Simulation summary

Calculations on a slab model of the tetragonal ZrO2 (101) surface (P42/nmc, free-standing, 5 cation layers) (indexed with a = 3.6 Å, b = 3.6 Å, c = 5.2 Å, clean slab biaxially strained by +3%) with r2SCAN on r2SCAN+rVV10 geometries (remark: not checked against measurements) yield an E_rel of the parent bulk at equal strain (ref. unstrained bulk m-phase, P21/c) of 110.5 meV per cation.